DFT results

monoclinic HfO2, space group P21/c, doped with magnesium (3.12% of cation sites) and containing 1.56% compensating oxygen vacancies, coherent with the (111) plane of the polar phase at 0% biaxial strain, in its own most stable orientation, one SQS supercell (Hf31MgO63) by DFT-PBEsol (remark: not checked against measurements; the monoclinic phase is strongly distorted) -> shortest lattice parameter of the pseudocubic cell 5.047 Å, intermediate axis length of the pseudocubic unit cell 5.157 Å, longest cell edge in the pseudocubic setting 5.379 Å
tetragonal (P42/nmc) ZrO2 with Sb on 6.25% of the cation sites and compensating vacancies on 1.56% of the O sites, stress-free, one quasi-random Zr30Sb2O63 cell by DFT-PBEsol (remark: not checked against measurements) -> shortest lattice parameter of the pseudocubic cell 5.087 Å, intermediate axis length of the pseudocubic unit cell 5.097 Å, longest cell edge in the pseudocubic setting 5.204 Å
ZrO2:Sc,F (Pbcn, Sc cation fraction 12.5%, F anion fraction 6.25%), stress-free, Zr28Sc4O60F4 SQS supercell, one configuration by DFT-PBEsol (remark: not checked against measurements) -> shortest lattice parameter of the pseudocubic cell 4.972 Å, intermediate axis length of the pseudocubic unit cell 5.208 Å, longest cell edge in the pseudocubic setting 5.680 Å
dual cation-doped m-ZrO2 (P21/c) with Al on 3.12% and Y on 3.12% of cation sites and charge-compensating vacancies on 1.56% of O sites, stress-free, Zr30AlYO63 SQS supercell, one configuration by DFT-PBEsol (remark: not checked against measurements) -> shortest lattice parameter of the pseudocubic cell 5.137 Å, intermediate axis length of the pseudocubic unit cell 5.203 Å, longest cell edge in the pseudocubic setting 5.284 Å
monoclinic HfO2, space group P21/c, doped with aluminum (12.5% of cation sites) and containing 3.12% compensating oxygen vacancies, stress-free, Hf28Al4O62 SQS supercell, one configuration by DFT-r2SCAN (remark: not checked against measurements) -> shortest lattice parameter of the pseudocubic cell 5.046 Å, intermediate axis length of the pseudocubic unit cell 5.146 Å, longest cell edge in the pseudocubic setting 5.235 Å
ZrO2 in the tetragonal P42/nmc structure with Sc replacing 6.25% of the cations, charge-balanced by vacancies on 1.56% of the O sites, coherent with the (111) plane of the polar phase at -3% biaxial strain, in its own most stable orientation, one SQS supercell (Zr30Sc2O63) by r²SCAN+rVV10 (remark: not checked against measurements; the tetragonal cell is distorted, and is tetragonal only on average) -> shortest lattice parameter of the pseudocubic cell 5.100 Å, intermediate axis length of the pseudocubic unit cell 5.105 Å, longest cell edge in the pseudocubic setting 5.236 Å
Ca/Mo co-doped tetragonal ZrO2 (P42/nmc) with 3.12% Ca and 3.12% Mo on the cation sites, stress-free, Zr30CaMoO64 SQS supercell, one configuration by r²SCAN+rVV10 (remark: not checked against measurements) -> shortest lattice parameter of the pseudocubic cell 5.089 Å, intermediate axis length of the pseudocubic unit cell 5.098 Å, longest cell edge in the pseudocubic setting 5.202 Å
La,W co-doped antipolar orthorhombic Pbca HfO2 with 6.25% La and 3.12% W on the cation sites, stress-free, Hf29La2WO64 SQS supercell, one configuration by r²SCAN+rVV10 (remark: not checked against measurements) -> shortest lattice parameter of the pseudocubic cell 5.033 Å, intermediate axis length of the pseudocubic unit cell 5.085 Å, longest cell edge in the pseudocubic setting 5.244 Å
monoclinic Hf0.5Zr0.5O2, space group P21/c, doped with strontium (6.25% of cation sites) and containing 3.12% compensating oxygen vacancies, stress-free, Hf15Zr15Sr2O62 SQS supercell, one configuration by DFT-PBEsol (remark: not checked against measurements) -> shortest lattice parameter of the pseudocubic cell 5.120 Å, intermediate axis length of the pseudocubic unit cell 5.231 Å, longest cell edge in the pseudocubic setting 5.298 Å
Si-doped m-Hf0.5Zr0.5O2 (P21/c), 6.25 cat% Si, coherent with the (001) plane of the polar phase at +1% biaxial strain, in its own most stable orientation, one SQS supercell (Hf15Zr15Si2O64) by DFT-PBEsol (remark: not checked against measurements) -> shortest lattice parameter of the pseudocubic cell 5.068 Å, intermediate axis length of the pseudocubic unit cell 5.137 Å, longest cell edge in the pseudocubic setting 5.336 Å
polar orthorhombic (Pca21) HfO2, clamped to the polar phase's (001) plane at +2% biaxial strain, in its own lowest orientation by DFT-PBEsol (remark: not checked against measurements) -> shortest lattice parameter of the pseudocubic cell 4.957 Å, intermediate axis length of the pseudocubic unit cell 5.118 Å, longest cell edge in the pseudocubic setting 5.333 Å
antipolar Pbca phase of ZrO2 with Ba substituted on 3.12% of the cation sites and 1.56% of the O sites vacant for charge compensation, coherent with the (111) plane of the polar phase at 0% biaxial strain, in its own most stable orientation, one SQS supercell (Zr31BaO63) by DFT (LDA) (remark: not checked against measurements) -> shortest lattice parameter of the pseudocubic cell 5.003 Å, intermediate axis length of the pseudocubic unit cell 5.065 Å, longest cell edge in the pseudocubic setting 5.232 Å
P42/nmc Al:ZrO2 (12.5% Al on the cation sublattice, 3.12% compensating V_O on the O sublattice, dopants filling adjacent (010) cation planes in sequence, indexed in the polar-phase cell), relaxed lattice, Zr28Al4O62 simulation cell by DFT-PBEsol (remark: not checked against measurements) -> shortest lattice parameter of the pseudocubic cell 5.020 Å, intermediate axis length of the pseudocubic unit cell 5.063 Å, longest cell edge in the pseudocubic setting 5.124 Å
titanium-doped Hf0.5Zr0.5O2, antipolar orthorhombic phase (Pbca), dopant concentration 18.8% of cation sites, stress-free, Hf13Zr13Ti6O64 SQS supercell, one configuration by DFT-PBEsol (remark: not checked against measurements) -> shortest lattice parameter of the pseudocubic cell 4.946 Å, intermediate axis length of the pseudocubic unit cell 5.012 Å, longest cell edge in the pseudocubic setting 5.182 Å
monoclinic (P21/c) HfO2 with Y on 6.25% of the cation sites and compensating vacancies on 1.56% of the O sites, clamped to the polar phase's (001) plane at +3% biaxial strain, in its own lowest orientation, one quasi-random Hf30Y2O63 cell by DFT (LDA) (remark: not checked against measurements) -> shortest lattice parameter of the pseudocubic cell 5.051 Å, intermediate axis length of the pseudocubic unit cell 5.142 Å, longest cell edge in the pseudocubic setting 5.350 Å
monoclinic Hf0.5Zr0.5O2, space group P21/c, doped with aluminum (12.5% of cation sites) and containing 3.12% compensating oxygen vacancies, stress-free, Hf14Zr14Al4O62 SQS supercell, one configuration by DFT-HSE06 (remark: not checked against measurements) -> shortest lattice parameter of the pseudocubic cell 5.074 Å, intermediate axis length of the pseudocubic unit cell 5.162 Å, longest cell edge in the pseudocubic setting 5.262 Å
Lu/Ta co-substituted Hf0.5Zr0.5O2 (monoclinic, P21/c) with cation fractions of 12.5% and 12.5%, respectively, stress-free, Hf12Zr12Lu4Ta4O64 SQS supercell, one configuration by DFT-HSE06 (remark: not checked against measurements) -> shortest lattice parameter of the pseudocubic cell 5.141 Å, intermediate axis length of the pseudocubic unit cell 5.191 Å, longest cell edge in the pseudocubic setting 5.317 Å
non-polar orthorhombic (Pbcn) HfO2 with Ge on 37.5% of the cation sites, stress-free, one quasi-random Hf20Ge12O64 cell by DFT-PBEsol (remark: not checked against measurements) -> shortest lattice parameter of the pseudocubic cell 4.814 Å, intermediate axis length of the pseudocubic unit cell 4.973 Å, longest cell edge in the pseudocubic setting 5.393 Å
antipolar Pbca phase of ZrO2 with Al substituted on 6.25% of the cation sites and 1.56% of the O sites vacant for charge compensation, coherent with the (001) plane of the polar phase at +1% biaxial strain, in its own most stable orientation, one SQS supercell (Zr30Al2O63) by DFT-r2SCAN (remark: not checked against measurements) -> shortest lattice parameter of the pseudocubic cell 4.989 Å, intermediate axis length of the pseudocubic unit cell 5.105 Å, longest cell edge in the pseudocubic setting 5.329 Å
monoclinic HfO2, space group P21/c, doped with magnesium (6.25% of cation sites) and containing 3.12% compensating oxygen vacancies, coherent with the (001) plane of the polar phase at +2% biaxial strain, in its own most stable orientation, one SQS supercell (Hf30Mg2O62) by DFT-PBEsol (remark: not checked against measurements) -> shortest lattice parameter of the pseudocubic cell 5.107 Å, intermediate axis length of the pseudocubic unit cell 5.123 Å, longest cell edge in the pseudocubic setting 5.307 Å
Ce-doped m-HfO2 (P21/c), 6.25 cat% Ce, stress-free, Hf30Ce2O64 SQS supercell, one configuration by r²SCAN+rVV10 -> shortest lattice parameter of the pseudocubic cell 5.121 Å, intermediate axis length of the pseudocubic unit cell 5.206 Å, longest cell edge in the pseudocubic setting 5.288 Å
Ge-doped m-Hf0.5Zr0.5O2 (P21/c), 6.25 cat% Ge, coherent with the (111) plane of the polar phase at 0% biaxial strain, in its own most stable orientation, one SQS supercell (Hf15Zr15Ge2O64) by DFT-PBEsol (remark: not checked against measurements; the monoclinic phase is strongly distorted) -> shortest lattice parameter of the pseudocubic cell 5.054 Å, intermediate axis length of the pseudocubic unit cell 5.155 Å, longest cell edge in the pseudocubic setting 5.382 Å
centrosymmetric orthorhombic (Pbcn) HfO2 with Ga dopants on 12.5% and Nb dopants on 12.5% of the metal sites, stress-free, Hf24Ga4Nb4O64 SQS supercell, one configuration by DFT-PBEsol (remark: not checked against measurements) -> shortest lattice parameter of the pseudocubic cell 4.854 Å, intermediate axis length of the pseudocubic unit cell 5.130 Å, longest cell edge in the pseudocubic setting 5.674 Å
monoclinic Hf0.5Zr0.5O2, space group P21/c, doped with scandium (6.25% of cation sites) and containing 1.56% compensating oxygen vacancies, coherent with the (111) plane of the polar phase at +3% biaxial strain, in its own most stable orientation, one SQS supercell (Hf15Zr15Sc2O63) by DFT-r2SCAN (remark: not checked against measurements) -> shortest lattice parameter of the pseudocubic cell 4.996 Å, intermediate axis length of the pseudocubic unit cell 5.167 Å, longest cell edge in the pseudocubic setting 5.339 Å
titanium-doped HfO2, antipolar orthorhombic phase (Pbca), dopant concentration 6.25% of cation sites, coherent with the (111) plane of the polar phase at +2% biaxial strain, in its own most stable orientation, one SQS supercell (Hf30Ti2O64) by r²SCAN+rVV10 (remark: not checked against measurements) -> shortest lattice parameter of the pseudocubic cell 5.025 Å, intermediate axis length of the pseudocubic unit cell 5.073 Å, longest cell edge in the pseudocubic setting 5.254 Å
tetragonal (P42/nmc) ZrO2 with uncompensated vacancies on 3.12% of the O sites, clamped to the polar phase's (111) plane at +2% biaxial strain, in its own lowest orientation, Zr32O62 cell by r²SCAN+rVV10 (remark: not checked against measurements) -> shortest lattice parameter of the pseudocubic cell 5.109 Å, intermediate axis length of the pseudocubic unit cell 5.110 Å, longest cell edge in the pseudocubic setting 5.238 Å
Y/Ta co-doped tetragonal ZrO2 (P42/nmc) with 6.25% Y and 6.25% Ta on the cation sites, stress-free, Zr28Y2Ta2O64 SQS supercell, one configuration by DFT-r2SCAN (remark: not checked against measurements) -> shortest lattice parameter of the pseudocubic cell 5.101 Å, intermediate axis length of the pseudocubic unit cell 5.108 Å, longest cell edge in the pseudocubic setting 5.236 Å
antipolar orthorhombic (Pbca) HfO2 with Ce on 6.25% of the cation sites, clamped to the polar phase's (001) plane at -2% biaxial strain, in its own lowest orientation, one quasi-random Hf30Ce2O64 cell by DFT-r2SCAN (remark: not checked against measurements) -> shortest lattice parameter of the pseudocubic cell 4.957 Å, intermediate axis length of the pseudocubic unit cell 5.163 Å, longest cell edge in the pseudocubic setting 5.258 Å
Hf0.5Zr0.5O2 in the tetragonal P42/nmc structure with La replacing 12.5% of the cations, charge-balanced by vacancies on 3.12% of the O sites, coherent with the (001) plane of the polar phase at +2% biaxial strain, in its own most stable orientation, one SQS supercell (Hf14Zr14La4O62) by r²SCAN+rVV10 (remark: not checked against measurements; the tetragonal cell is distorted, and is tetragonal only on average) -> shortest lattice parameter of the pseudocubic cell 5.096 Å, intermediate axis length of the pseudocubic unit cell 5.214 Å, longest cell edge in the pseudocubic setting 5.393 Å
Hf0.5Zr0.5O2 in the tetragonal P42/nmc structure with Mg replacing 6.25% of the cations, charge-balanced by vacancies on 3.12% of the O sites, coherent with the (111) plane of the polar phase at +2% biaxial strain, in its own most stable orientation, one SQS supercell (Hf15Zr15Mg2O62) by DFT-r2SCAN (remark: not checked against measurements; the tetragonal cell is distorted, and is tetragonal only on average) -> shortest lattice parameter of the pseudocubic cell 5.103 Å, intermediate axis length of the pseudocubic unit cell 5.110 Å, longest cell edge in the pseudocubic setting 5.205 Å
ZrO2 in the tetragonal P42/nmc structure with Er replacing 12.5% of the cations, charge-balanced by vacancies on 3.12% of the O sites, stress-free, Zr28Er4O62 SQS supercell, one configuration by DFT-r2SCAN (remark: not checked against measurements) -> shortest lattice parameter of the pseudocubic cell 5.134 Å, intermediate axis length of the pseudocubic unit cell 5.135 Å, longest cell edge in the pseudocubic setting 5.171 Å
Hf0.5Zr0.5O2 in the tetragonal P42/nmc structure with Gd replacing 6.25% of the cations, charge-balanced by vacancies on 1.56% of the O sites, coherent with the (001) plane of the polar phase at -3% biaxial strain, in its own most stable orientation, one SQS supercell (Hf15Zr15Gd2O63) by r²SCAN+rVV10 (remark: not checked against measurements) -> shortest lattice parameter of the pseudocubic cell 4.906 Å, intermediate axis length of the pseudocubic unit cell 5.111 Å, longest cell edge in the pseudocubic setting 5.228 Å